{"compound": "α-quartz SiO2(0001) with 9.7 geminal silanols per nm², after replacing 6.3 OH per nm² by Cl", "system": "cell area 1.44 nm²", "method": "r2SCAN+rVV10", "remark": "from a provisional projection", "pre-modification mean ICOHP of the back bonds to O that survive, at surface Si that becomes bonded to 1 added Cl [eV]": -8.92, "mean ICOHP of the intact Si–O back bonds after modification, for surface Si bonded to 1 added Cl [eV]": -8.85}
{"compound": "InGaZnO4 quenched into the amorphous state at 3 K ps⁻¹", "system": "Ga atom (bonded to 5 O; 3.47 Å from the defect) at an O vacancy (charge +2; the missing O was bonded to 3 In; nearest metals In at 1.9 Å, In at 2.3 Å, In at 2.3 Å, Ga at 3.0 Å and Ga at 3.5 Å)", "method": "DFT (r2SCAN)", "remark": "not checked against measurements; a learned potential made the glass; without the cell's charged background, about 0.2 eV higher per unit of positive charge; with the core hole its sign may differ", "initial-state Ga 1s core-level binding energy shift relative to the Ga average in the defect-free film [eV]": 0.15, "defect-induced initial-state shift in the Ga 1s binding energy of the same atom [eV]": 0.20}
{"compound": "Ru(0001), with a quarter layer of O in hcp hollows (2×2)", "system": "C atom (in CH3; bonded to 3 H, and to Ru of the surface) of the adsorbed product of the step Pt(MeCp)Me3 → Pt(MeCp)Me2* + Me*, coverage 0.99 per nm²", "method": "r2SCAN ΔSCF on r2SCAN+rVV10 geometries", "remark": "not checked against measurements; the product may have lower forms", "core-level C 1s binding-energy shift (relative to C bonded to 3 H and C in gaseous Pt(MeCp)Me3, after adding the adsorbate-free surface's work function) [eV]": -3.06, "initial-state part of the C 1s shift (relative to C bonded to 3 H and C in gaseous Pt(MeCp)Me3, after adding the adsorbate-free surface's work function) [eV]": 0.08, "final-state (screening) part of the C 1s shift (relative to C bonded to 3 H and C in gaseous Pt(MeCp)Me3, after adding the adsorbate-free surface's work function) [eV]": -3.14}